Al1 B1 Cs2 Se4 (No. 5)
functional: r2SCAN+SOC
Eg (r2SCAN+SOC): 3.14 eV

LiYPtGe2 (I-4m2)
functional: r2SCAN meta-GGA
Ge 4p orbital occupancy per atom: 3.1
occupied Ge 4p band centre relative to EF: -3.06 eV